Simulation summary

Compound, Case, Functional, Remark, Result
rutile titanium dioxide, "Ir_Ti, charge -1, atom: Ti with 6 O at 1.90 to 2.00 Å, 2.9 Å from the defect", PBEsol ΔSCF on r2SCAN geometries, "such values missed their lab check, which had only other elements; less sure, as charge may have moved towards the hole", change in titanium 2p binding energy from its perfect-crystal value -0.46 eV
(0001) surface of β-Si3N4 covered by 6.0 NH2 and 6.0 NH per nm², "reaction N-H* + MnCp2 → N-Mn(C5H5)* + CpH (first ligand exchange), 1.50 nm² cell", r2SCAN+rVV10, -, new Mn-N bond length in the product 1.90 angstrom
Ti diffusion along the coincidence interface of Mo(110) with β-Si3N4(0001), "matched at 15:2 surface cells, rotated by 19.5°, Si3N4 strained by 3.6% and 1.5%", DFT (r2SCAN), this method missed its lab check; an idealized interface, "Q ∥ [-111] (incl. any defect formation) 4.03 eV; Q ∥ [1-12] (incl. any defect formation) 4.03 eV; activation energy difference relative to bulk diffusion, along the easiest direction -0.53 eV; ΔQ + E_seg for the direction of lowest activation energy, with ΔQ = Qgb − Q_bulk -1.19 eV"
bare amorphous Al2O3, "etch step COF2(g) → COF (on 1 Al and 1 O) + F (on 1 Al), with the surface's O-Al parted (COF2 breaking its C-F bond), 1.11 nm² cell", HSE06-D3(BJ)//r2SCAN+rVV10, one patch of a glass that a learned potential made; the saddle covers only a later part of the step, "computed E_gap (thin slab, incl. surface states, TS) 5.49 eV"
Si dangling bond (backed by three Si) with N in place of the Si near the interface of SiO2 on Si0.75Ge0.25(001) strained to Si, 0.8 Å into the Si0.75Ge0.25 from interface 2, HISS, one site in one model; not checked against measurements, passivation reaction energy (negative if exothermic) exchanging atoms with N2 molecules and Si (Fermi level at mid-gap of Si0.75Ge0.25) -0.08 eV
gas-phase dissociation Ti(C5Me5)H3⁻ → Ti(C5Me5)H2⁻ + H, -, ωB97M-V//ωB97X-D3(BJ), not checked against measurements, dissociation energy (T = 0 K) 2.65 eV
rhombohedral aluminum fluoride, Pb_Al, DD-RSH-CAM, this method missed its lab check, upper limit of the stable charge-state range 1 e; lowest value of q among the stable charge states -1 e
the reaction CH3CH2I* → CH3CHI* + H* on Ir(111) precovered with 7.8 CO per nm², 1.03 nm² cell, RPBE//rev-vdW-DF2, "not checked against measurements; the layer rearranges into a higher form than its reference, and a lower one may exist; an adsorbed state may be short-lived", reaction energy with each species adsorbed separately 1.29 eV